Computed values

rev-vdW-DF2 gives the Ta(CH3)NCl2 adsorbate on an ε-TaN(10-11) slab with N termination a smallest bond length between Ta of the adsorbate and N of the surface of 2.01 angstrom, a d_min(Ta_ads-Ta_surf) of 2.92 angstrom, a smallest bond length between Cl of the adsorbate and Ta of the surface of 2.55 angstrom, a smallest bond length between N of the adsorbate and Ta of the surface of 2.10 angstrom, a tantalum–carbon bond length in the adsorbate of 2.19 angstrom and a longest intra-adsorbate C-H bond length of 1.11 angstrom.